DFT results

compound  case  functional  remark  electric quadrupole interaction constant C_Q(⁶⁷Zn) [MHz]
a-In–Ga–Zn–O with cation ratio In:Ga:Zn = 2:1:2  Zn atom (bonded to 4 O; 3.78 Å from the defect) at an O vacancy (charge 0; the missing O was bonded to 2 Ga and 1 Zn; nearest metals Ga at 1.4 Å, Ga at 1.7 Å, Zn at 2.0 Å, Zn at 3.0 Å and In at 3.2 Å)  LAK on r2SCAN geometries  such values missed their lab check; a learned potential made the glass  16.1